{"compound": "monoclinic HfO₂(1̄11) after fluorination to a coverage of 18.3 F/nm²", "system": "recoil ejection of HfF from the surface, kick along the outward normal to the group HfF as a whole, which has 4 Hf-O and 4 Hf-F bonds to the surface and whose Hf lies 2.02 Å below the highest atom, 1.31 nm² cell at 0 K, one trajectory after a recoil of 12.42 eV, the departing fragment being the kicked atoms with any ligands that hung on them, less any that have broken away", "method": "r2SCAN molecular dynamics", "remark": "may be off, as the trajectory didn't conserve energy well", "force opposing the fragment's departure at 139.06 fs [eV/Å]": 0.46, "force opposing the fragment's departure at 168.37 fs [eV/Å]": -0.25, "force opposing the fragment's departure at 198.37 fs [eV/Å]": -0.43, "force opposing the fragment's departure at 225.37 fs [eV/Å]": 1.76, "force opposing the fragment's departure at 258.37 fs [eV/Å]": 1.09, "force opposing the fragment's departure at 292.86 fs [eV/Å]": -0.02}
{"compound": "Cu(100), with half a layer of Cl in fourfold hollows (c(2×2))", "system": "recoil ejection of Cu from the surface, kick along the outward normal to the Cu atom, which has 8 Cu-Cu and 2 Cu-Cl bonds to the surface and lies 1.66 Å below the highest atom, 1.01 nm² cell at 0 K, one trajectory after a recoil of 6.634 eV, the departing fragment being the kicked atoms with any ligands that hung on them, less any that have broken away", "method": "r2SCAN molecular dynamics", "force opposing the fragment's departure at 102.3 fs [eV/Å]": 1.75, "force opposing the fragment's departure at 126.29 fs [eV/Å]": 1.73, "force opposing the fragment's departure at 155.21 fs [eV/Å]": -2.44, "force opposing the fragment's departure at 181.21 fs [eV/Å]": 2.26}
{"compound": "pristine Al(110) after an uptake of 2.2 Br atoms nm⁻²", "system": "recoil ejection of Br from the surface, kick along the outward normal to the Br atom, which has 1 Br-Al bond to the surface and is outermost, 0.90 nm² cell at 0 K, one trajectory after a recoil of 3.346 eV, the departing fragment being the kicked atoms with any ligands that hung on them, less any that have broken away", "method": "r2SCAN molecular dynamics", "force opposing the fragment's departure at 290.59 fs [eV/Å]": 1.97}